First-principles data

Ba3PtPd4Au4 [P2, no. 3] | r2SCAN | density of states within about 0.4 eV of the Fermi level 0.292 states/eV per atom
V2CrMn [P4/mmm], Zn substituting for Mn, 1 in 8 | PBEsol | density of states within about 0.4 eV of the Fermi level 0.708 states/eV per atom
Nb3Mo2 [I4/mmm, no. 139], Mn_Mo center, site fraction 1/10 | PBEsol | density of states within about 0.4 eV of the Fermi level 0.742 states/eV per atom
ZrTiTa2N4 [Pmm2, no. 25], neutral Ta_Ti center, 32-site supercell | r2SCAN | density of states within about 0.4 eV of the Fermi level 0.340 states/eV per atom
Hf3Co7Ni2 [C2/m, no. 12] | PBEsol | density of states within about 0.4 eV of the Fermi level 1.215 states/eV per atom | spin polarisation near the Fermi level -27.65 % | largest spin moment on one atom 0.880 μB
CrTi2MoN4 [P3m1, no. 156] | PBEsol | density of states within about 0.4 eV of the Fermi level 0.586 states/eV per atom
ScPtPdIn [F-43m], Tl substituting for In, 1 in 8 | r2SCAN | density of states within about 0.4 eV of the Fermi level 0.460 states/eV per atom
SrMg6Au4 [P-6m2, no. 187], neutral Mg_Au center (9-fold site), 33-site supercell | rev-vdW-DF2 | density of states within about 0.4 eV of the Fermi level 0.446 states/eV per atom
YCoSi [P4/nmm, no. 129], neutral v_Y center, 24-site supercell | HLE17 | density of states within about 0.4 eV of the Fermi level 0.819 states/eV per atom
Na16Ba6N [Im-3m, no. 229] | LDA | density of states within about 0.4 eV of the Fermi level 0.769 states/eV per atom
Sc4Ir3Ag [R-3m, no. 166], neutral Ir_Ag center, 32-site supercell | PBEsol | density of states within about 0.4 eV of the Fermi level 0.460 states/eV per atom
Y2CuSe [R-3m, no. 166], Zr_Y center, site fraction 1/14 | PBEsol | density of states within about 0.4 eV of the Fermi level 0.675 states/eV per atom
PtCo2CuAl4 [I4/mmm, no. 139] | PBEsol | density of states within about 0.4 eV of the Fermi level 0.482 states/eV per atom | spin polarisation near the Fermi level -11.86 % | largest spin moment on one atom 0.594 μB
A15 Nb3Si [Pm-3n], Co substituting for Nb, 1 in 24 | r2SCAN+rVV10 | density of states within about 0.4 eV of the Fermi level 0.881 states/eV per atom
C54 TiSi2 [Fddd], Pb substituting for Ti, 1 in 12 | r2SCAN | density of states within about 0.4 eV of the Fermi level 0.366 states/eV per atom
SnPt11Al4 [Pm], close pair | PBEsol | density of states within about 0.4 eV of the Fermi level 0.254 states/eV per atom
Zr5MnSb2 [I4/mcm, no. 140] | PBEsol | density of states within about 0.4 eV of the Fermi level 0.984 states/eV per atom | spin polarisation near the Fermi level 12.66 % | largest spin moment on one atom 1.579 μB
Hf2InN [R-3m], C substituting for N, 1 in 7 | HSE06 | density of states within about 0.4 eV of the Fermi level 0.301 states/eV per atom
TiAl3-type Pd3In, Al_In center, site fraction 1/8 | BEEF-vdW | density of states within about 0.4 eV of the Fermi level 0.511 states/eV per atom
ZrTi2Nb2N5 [I4mm] | r2SCAN | density of states within about 0.4 eV of the Fermi level 0.396 states/eV per atom
Mo3Ir [Pm-3n], Zn substituting for Ir, 1 in 8 | HISS | density of states within about 0.4 eV of the Fermi level 0.757 states/eV per atom
BaPd5Au7 [Imm2, no. 44], Pt_Pd center (next to 7 Au and 3 Pd), 10% Pt doping | r2SCAN | density of states within about 0.4 eV of the Fermi level 0.460 states/eV per atom
Ga2B5N6P [R3m, no. 160], C_N center (site 1 of 6), 16.7% C doping | PBEsol | density of states within about 0.4 eV of the Fermi level 0.116 states/eV per atom
LaPdGaN [P4/nmm], neutral Pd vacancy, 32-atom cell | HSE06 | density of states within about 0.4 eV of the Fermi level 0.285 states/eV per atom